Calculated properties

As-doped β-Ga2O3 (C2/m, 8.33% of Ga sites substituted, 3.2×10²¹ cm⁻³), periodic array of neutral dopants, site beside 6 O, at the undoped r2SCAN lattice, a competing form, moved to the site beside 4 O, site symmetry m by DFT-r2SCAN (remark: not checked against measurements) → energy relative to the preferred form with site symmetry m 0.33 eV, average first-shell distance around arsenic 1.957 angstrom, shortest bond length around As 1.775 angstrom, max. As NN distance 2.307 angstrom, magnitude of the As off-centring from the lattice site 0.18 angstrom